MoVAs<sub>2</sub> [#26]
functional: r2SCAN
crystal density: 7.71 g/cc
E<sub>compound</sub> − E<sub>competing</sub> phases: 36 meV/atom
cohesive energy of the solid: 4.46 eV/atom
DOS at E<sub>F</sub>: 0.37 per eV per atom

Be<sub>8</sub>OsMg<sub>7</sub>Si<sub>16</sub>P<sub>32</sub> [#1]
functional: r2SCAN
crystal density: 2.61 g/cc
E<sub>compound</sub> − E<sub>competing</sub> phases: 95 meV/atom
cohesive energy of the solid: 4.04 eV/atom

chalcopyrite cadmium tin diarsenide
functional: r2SCAN
crystal density: 5.58 g/cc
E<sub>compound</sub> − E<sub>competing</sub> phases: -63 meV/atom
cohesive energy of the solid: 2.72 eV/atom
observed: density 5.72 g/cm³ (chalcopyrite)

Nb<sub>2</sub>TaSi<sub>2</sub> [#127]
functional: r2SCAN
crystal density: 8.91 g/cc
E<sub>compound</sub> − E<sub>competing</sub> phases: 13 meV/atom
cohesive energy of the solid: 6.72 eV/atom
DOS at E<sub>F</sub>: 0.59 per eV per atom

Pt<sub>3</sub>PdNi<sub>4</sub> [#123]
functional: r2SCAN
crystal density: 14.73 g/cc
E<sub>compound</sub> − E<sub>competing</sub> phases: 14 meV/atom
cohesive energy of the solid: 5.06 eV/atom
DOS at E<sub>F</sub>: 1.08 per eV per atom

InW<sub>5</sub>B<sub>18</sub> [#156]
functional: r2SCAN
crystal density: 8.90 g/cc
E<sub>compound</sub> − E<sub>competing</sub> phases: 178 meV/atom
cohesive energy of the solid: 6.49 eV/atom
DOS at E<sub>F</sub>: 0.13 per eV per atom

Zr<sub>4</sub>ScN<sub>4</sub> [#87]
functional: r2SCAN
crystal density: 6.41 g/cc
E<sub>compound</sub> − E<sub>competing</sub> phases: 45 meV/atom
cohesive energy of the solid: 6.89 eV/atom
DOS at E<sub>F</sub>: 0.37 per eV per atom

Li4Bi2O5 [P-1]
functional: r2SCAN
crystal density: 6.15 g/cc
E<sub>compound</sub> − E<sub>competing</sub> phases: 29 meV/atom
cohesive energy of the solid: 3.97 eV/atom

Ta<sub>5</sub>HfN<sub>6</sub> [#189]
functional: r2SCAN
crystal density: 14.03 g/cc
E<sub>compound</sub> − E<sub>competing</sub> phases: 37 meV/atom
cohesive energy of the solid: 7.65 eV/atom
DOS at E<sub>F</sub>: 0.15 per eV per atom

Y<sub>5</sub>SiS<sub>4</sub> [#87]
functional: r2SCAN+rVV10
crystal density: 4.58 g/cc
E<sub>compound</sub> − E<sub>competing</sub> phases: 0 meV/atom
cohesive energy of the solid: 5.97 eV/atom
DOS at E<sub>F</sub>: 0.33 per eV per atom

GaCo<sub>2</sub>Ge [#225]
functional: r2SCAN
crystal density: 9.17 g/cc
E<sub>compound</sub> − E<sub>competing</sub> phases: 87 meV/atom
cohesive energy of the solid: 4.10 eV/atom
DOS at E<sub>F</sub>: 0.31 per eV per atom

SnZnCu<sub>2</sub>TeSe<sub>3</sub> [#1]
functional: r2SCAN+rVV10
crystal density: 5.83 g/cc
E<sub>compound</sub> − E<sub>competing</sub> phases: 26 meV/atom
cohesive energy of the solid: 3.40 eV/atom